Calculated properties

HP-bismuth(III) oxide by r2SCAN → modulus of rigidity 33 GPa, modulus of elasticity 78 GPa [measured: Bi2O3 (β (tetragonal)): Young's modulus = 90 GPa (490 nm film on fused quartz, (021) oriented, nanoindentation)]
beryllium nitride (R$\bar{3}$c) by r2SCAN → modulus of rigidity 145 GPa, modulus of elasticity 356 GPa
Fe$_{11}$O$_{16}$ (Pm) by r2SCAN+U → modulus of rigidity 66 GPa, modulus of elasticity 174 GPa
NbSi$_4$N$_7$ (F$\bar{4}$3m) by r2SCAN → modulus of rigidity 129 GPa, modulus of elasticity 326 GPa